Simulation summary

Task: estimate the DD-RSH-CAM result for Rh incorporated on the Y sublattice in YAl3N4 [Cm] (an ordered alloy).
Answer: distance from the Rh atom to its nearest neighbour, N (charge 0) 1.96 Å, displacement of the Rh atom from the lattice site (charge 0) 0.05 Å, distance from the Rh atom to its nearest neighbour, N (charge -1) 2.11 Å, displacement of the Rh atom from the lattice site (charge -1) 0.12 Å, distance from the Rh atom to its nearest neighbour, N (charge -2) 2.09 Å and displacement of the Rh atom from the lattice site (charge -2) 0.34 Å